Computed values

| compound | symmetry | case | functional | remark | workfunction [eV] |
|---|---|---|---|---|---|
| hexagonal Ta₃VN₄ | P-6m2, hexagonal | (11-20)-oriented surface, 7.2 Å film | r²SCAN+D3(BJ) | doubtful | 4.30 |
| tetragonal HfZrNb₂Si₂ | I4mm, tetragonal | (100)-oriented surface, 5.7 Å film | HSE06 | - | 3.87 |
| rhombohedral Po | R-3m, rhombohedral | (10-10)-oriented surface, 5.5 Å film | PBEsol | - | 3.92 |
| Ti2NbAl5 | I4/mmm | (100) surface, 9.8 Å film | HSE06 | - | 4.23 |